An O atom (neighbours Ga at 1.82 Å (which has 4 O), Ga at 1.89 Å (4 O), Ga at 2.11 Å (5 O); 2.31 Å from the defect) at an O vacancy (charge +2; the missing O was bonded to 4 Ga; nearest metals Ga at 2.1 Å, Ga at 2.2 Å, Ga at 2.3 Å, Ga at 2.4 Å and Ga at 3.3 Å) in amorphous Ga2O3 was studied in LAK with a full core hole on r²SCAN geometries (remark: such values missed their lab check; a learned potential made the glass), where its change in oxygen K-edge X-ray absorption onset energy from that of the same atom without the defect equals 0.10 eV and its O K-edge XAS centroid shift vs. the same atom in the defect-free structure equals -0.54 eV.

Within r²SCAN + T-matrix and Boltzmann transport, an O dopant on a C site in 4H-silicon carbide (4H, hexagonal carbon site, +2 charge state, defect density 1e20 cm⁻³, electron-phonon scattering neglected) (remark: this method missed its lab check on dopants that give free carriers; the defect's scattering is probably a little low) is found to have a mean defect scattering rate of 2 THz phonons of 0.18 ns⁻¹, a mean defect scattering rate of 3 THz phonons of 1.2 ns⁻¹, a mean defect scattering rate of 4 THz phonons of 6.7 ns⁻¹, a mean defect scattering rate of 6 THz phonons of 220 ns⁻¹, a mean defect scattering rate of 8 THz phonons of 45 ns⁻¹ and a mean defect scattering rate of 12 THz phonons of 54 ns⁻¹.

Within rev-vdW-DF2 with HSE06 band edges, a Cu dopant on a Ti site in anatase titanium dioxide in No. 141 (using elemental reference phases for the atomic chemical potentials) (remark: not checked against measurements) is found to have a formation energy for E_F in the middle of the band gap of 9.37 eV and a favored charge state for the Fermi level at the gap center of -1 e.

Within ωB97M-V//ωB97X-D3(BJ), gaseous AlMeI (name: iodo(methyl)aluminium) is found to have an Al 3s component of the MO hosting the attached electron after geometry relaxation of the anion of 39 %, an Al 3p component of the MO hosting the attached electron after geometry relaxation of the anion of 27 %, a C 2p component of the MO hosting the attached electron after geometry relaxation of the anion of 11 %, an I 5p component of the MO hosting the attached electron after geometry relaxation of the anion of 11 %, a fraction of the excess-electron orbital not spanned by the occupied free-atom shells at the anion equilibrium geometry of 6 % and an RMS radius of the excess-electron orbital in the relaxed anion of 2.2 Å.

Within r²SCAN with semicore states, a Zn atom (bonded to 3 O at 1.80 to 2.04 Å) in amorphous InGaZnO4 of low density (5.24 g/cm³) (defect-free, quenched sample 6) (remark: such values missed their lab check; a learned potential made the glass; the sign means little, as η is near 1) is found to have a QCC C_Q for Zn-67 of -51.1 MHz.

Within PBEsol on rescaled r²SCAN geometries, a free-standing (110) slab, 0.7 nm thick, of titanium aluminide (TiAl) in No. 123 (hkl in the 4-atom cell basis, number of atomic layers = 5, both surfaces terminated by Al) (remark: this method missed its lab check on elements' work functions) is found to have a workfunction ϕ of 4.09 eV.

the fifth transition state in the aqueous cleavage of the Si-N bond of Si(OSiH3)(NH2)2-NHSiH3 (a cluster model of silicon oxynitride) by HF with H3O⁺ (3 further explicit waters, etchant at 1 mol/L, its parts already together, associative path; at this point: 2 H transfers) was studied in ωB97M-V/SMD//B3LYP-D4, where its WBI of the Si–N bond to the leaving group equals 0.59, its q_IAO(central Si) equals 1.80 e and its charge of the departing N atom in the intrinsic atomic orbital basis equals -1.11 e.

Ti3AuH3 in Pm-3n (r2SCAN structure) was studied in r²SCAN, where its average Fermi velocity equals 3.80 ×10⁵ m/s.

the gas-phase dissociative ionization e⁻ + TeH(NHMe) → TeH⁺ + NHMe + 2 e⁻ was studied in ωB97M-V//ωB97X-D3(BJ) (remark: not checked against measurements), where its thermochemical onset at 0 K equals 10.91 eV.

Within r²SCAN, a free-standing (100) slab, 1.04 nm thick, of ruthenium aluminide (RuAl) in No. 221 (conduction along [010] at 300 K, decomposed by atomic-sphere projection, ordered array of 5.6 oxygen adatoms per nm² on the upper face of 7 atomic layers ending in aluminum on both sides) is found to have a fraction of the ballistic conductance carried by layer 6 from the top (Ru) of 15.7 % and a fraction of the ballistic conductance carried by layer 7 from the top (Al) of 1.0 %.

isolated Cu_ad on Co(0001) with a 1/4 ML N adlayer was studied in RPBE (remark: the added element's arrangement is assumed), where its d_min(adatom–Co) at the lowest-energy adsorption site equals 2.44 Å, its adatom height at the lowest-energy site, relative to the outermost atom of the clean surface equals 1.03 Å, its QTAIM (Bader) charge at the minimum-energy site equals 0.19 e and its unsigned Hirshfeld spin moment of the adatom in its ground-state adsorption site equals 0.04 Bohr magnetons.

Within ωB97M-V//ωB97X-D3(BJ), gaseous NbI2 (name: niobium diiodide) is found to have an energy of the relaxed cation relative to the cation at the neutral geometry of -0.28 eV and an E(anion//anion) − E(anion//neutral) of -0.25 eV.

Within ωB97X-D3(BJ), gaseous TeEtCl (name: chloro(ethyl)tellurium) is found to have a Hirshfeld charge on Te of 0.17 e, an ethyl ligand charge (Hirshfeld) of -0.02 e and a Hirshfeld charge on Cl of -0.16 e.

Within optB88-vdW//rev-vdW-DF2, the reaction CH3C(CH)CH* → CH3CCH* + CH* on Al/Rh-terminated RhAl(110) (remark: the same calculation in rev-vdW-DF2 missed its lab check; the saddle has no imaginary mode on a rigid slab; the barrier may be too low, as DFT didn't follow the whole path) is found to have a barrier height from the adsorbed reactant to the transition state of 1.18 eV.

W substituted at the Ni position in non-crystalline Ni50Ta50 (mean of the per-site values) was studied in RPBE on r²SCAN geometries (remark: not checked against measurements; a learned potential made the glass; only 1 site gave a value; sites were chosen for an easy hop of the host's atom), where its E_m into a neighbouring V_Ni equals 2.27 eV.

a free-standing rhombohedral (R3) HfO2(111) slab with 5 cation layers (indices referred to a 5.1 × 5.1 × 5.1 Å cell, 1 F⁻ adsorbed on the positive surface and as many F substituting for O on the negative surface per 44 Å² cell) was studied in r²SCAN+rVV10 (remark: not checked against measurements; it may have no barrier to the lower form; rough, as the bare film leaves this phase; only metastable), where its energy change relative to the clean slab per surface charge pair added, with HF uptake and H2O release (negative if favourable) equals -2.527 eV.